DFT results

According to DFT-LDA, the (100) face of perovskite SrIrO3 (Pnma) (5.6-Å-thick slab) has a density of states within about 0.2 eV of the Fermi energy of 0.648 states/eV per atom.
According to GGA-PBEsol, the (11-20) face of Ti2PBi (P6_3/mmc) (9.1-Å-thick slab) has a density of states within about 0.2 eV of the Fermi energy of 0.710 states/eV per atom.
At the GGA-PBEsol level, Ru4NiAl5 (P4/mmm) shows a density of states within about 0.2 eV of the Fermi energy of 0.629 states/eV per atom, a G_VRH of 109.0 GPa, an E_VRH of 278.5 GPa, an elastic constant C11 of 316.0 GPa, an elastic constant C12 of 157.7 GPa and an elastic constant C13 of 147.9 GPa.
At the HSE level, the (100) face of NbSn2 (I4/mmm) (5.4-Å-thick slab) shows a density of states within about 0.2 eV of the Fermi energy of 0.481 states/eV per atom.
At the r²SCAN+SOC level, Sc2PTe2 (R-3m) shows a density of states within about 0.2 eV of the Fermi energy of 0.459 states/eV per atom.
According to GGA-PBEsol, the (10-10) surface of Ti3TaIn2 (P-3m1) (12.1 Å film) has a density of states within about 0.2 eV of the Fermi energy of 1.033 states/eV per atom.
At the rVV10 level, CaZrP (P4/nmm) shows a density of states within about 0.2 eV of the Fermi energy of 0.331 states/eV per atom.
At the GGA-PBEsol level, the (010) surface of V4W5 (C2/m) (6.5 Å film) shows a density of states within about 0.2 eV of the Fermi energy of 1.138 states/eV per atom.
At the HSE level, the (11-20) face of CoAu2CuSn4 (P3m1) (10.3-Å-thick slab) shows a density of states within about 0.2 eV of the Fermi energy of 0.464 states/eV per atom.
According to r²SCAN, the (11-20) face of Ag3Cu2Al3 (R3m) (7.1-Å-thick slab) (remark: doubtful) has a density of states within about 0.2 eV of the Fermi energy of 0.312 states/eV per atom.
According to HSE, the (101) surface of MnAu4Ag (P4/mmm) (12.5 Å film) (remark: not the ground state) has a density of states within about 0.2 eV of the Fermi energy of 0.249 states/eV per atom and a maximum atom-resolved spin moment of 4.522 Bohr magnetons.
At the GAM level, the (0001) face of Au2AgZn4 (R-3m) (6.9-Å-thick slab) shows a density of states within about 0.2 eV of the Fermi energy of 0.409 states/eV per atom.
According to HSE, the (10-10) surface of Sc3Ru2Ir (P-3m1) (11.7 Å film) has a density of states within about 0.2 eV of the Fermi energy of 0.399 states/eV per atom.
According to r²SCAN+SOC, the (100) face of Ti2IrGe2 (P4/mnc) (6.4-Å-thick slab) has a density of states within about 0.2 eV of the Fermi energy of 0.585 states/eV per atom.
At the GAM level, a (100) film of V3C (about 8 Å thick) shows a density of states within about 0.2 eV of the Fermi energy of 0.810 states/eV per atom, a DOS spin polarization near E_F of -9.09 % and a maximum atom-resolved spin moment of 1.346 Bohr magnetons.
At the HISS level, the (110) face of B2 FeSi (13.5-Å-thick slab) shows a density of states within about 0.2 eV of the Fermi energy of 0.166 states/eV per atom.
According to r²SCAN+D3(BJ), the (100) surface of NbPd2 (I4/mmm) (10.0 Å film) has a density of states within about 0.2 eV of the Fermi energy of 1.045 states/eV per atom.
According to GGA-PBEsol, Zr2BiO2 (I4/mmm) has a density of states within about 0.2 eV of the Fermi energy of 0.303 states/eV per atom.
According to r²SCAN+D3(BJ)-ATM, the (101) face of Ba4Sr4Ca5 (I4/m) (16.5-Å-thick slab) has a density of states within about 0.2 eV of the Fermi energy of 1.408 states/eV per atom.
At the HSE level, the (10-10) face of PdAuIn2 (P-3m1) (10.9-Å-thick slab) shows a density of states within about 0.2 eV of the Fermi energy of 0.403 states/eV per atom.
At the HSE level, the (100) face of LaAg2Si2 (I4/mmm) (6.4-Å-thick slab) (remark: doubtful) shows a density of states within about 0.2 eV of the Fermi energy of 0.332 states/eV per atom.
At the HISS level, the (311) face of L12 PtNi3 (4.3-Å-thick slab) shows a density of states within about 0.2 eV of the Fermi energy of 0.244 states/eV per atom, a DOS spin polarization near E_F of 2.77 % and a maximum atom-resolved spin moment of 1.067 Bohr magnetons.
At the r²SCAN+SOC level, the (010) face of Y6GeTe3Se2 (C2/m) (12.4-Å-thick slab) shows a density of states within about 0.2 eV of the Fermi energy of 0.567 states/eV per atom.
At the HSEsol level, a slab cut parallel to the (110) plane of MgSc3In2 (thickness ~8 Å, Ga replacing the outermost In atoms) shows a density of states within about 0.2 eV of the Fermi energy of 0.806 states/eV per atom.
According to GGA-PBEsol, the (10-10) surface of Sc2Fe3Cu (P63/mmc) (8.3 Å film) has a density of states within about 0.2 eV of the Fermi energy of 1.021 states/eV per atom, a DOS spin polarization near E_F of -28.22 % and a maximum atom-resolved spin moment of 2.104 Bohr magnetons.
According to GGA-PBEsol, the (001) face of NiAu2Zn2 (C2/m) (15.9-Å-thick slab) has a density of states within about 0.2 eV of the Fermi energy of 0.421 states/eV per atom.
According to r²SCAN, a slab cut parallel to the (110) plane of HfAu2Zn (thickness: approx. 9 Å) has a density of states within about 0.2 eV of the Fermi energy of 0.528 states/eV per atom.
At the HSE level, RuFeRhGa (F-43m) shows a density of states within about 0.2 eV of the Fermi energy of 0.253 states/eV per atom, a DOS spin polarization near E_F of 40.85 % and a maximum atom-resolved spin moment of 3.576 Bohr magnetons.
According to r²SCAN, a slab cut parallel to the (100) plane of BaAu2InSn (thickness: approx. 9 Å) (remark: doubtful) has a density of states within about 0.2 eV of the Fermi energy of 0.442 states/eV per atom.
At the GGA-PBEsol level, the (11-20) face of Ba3As (R-3m) (9.2-Å-thick slab) shows a density of states within about 0.2 eV of the Fermi energy of 1.317 states/eV per atom.
According to DFT-LDA, the (10-10) surface of TiCu2 (P6/mmm) (14.5 Å film) has a density of states within about 0.2 eV of the Fermi energy of 0.831 states/eV per atom.
According to r²SCAN, the (100) face of MnFe2Ni3 (C2/m) (7.4-Å-thick slab) has a density of states within about 0.2 eV of the Fermi energy of 0.805 states/eV per atom, a DOS spin polarization near E_F of -56.99 % and a maximum atom-resolved spin moment of 3.716 Bohr magnetons.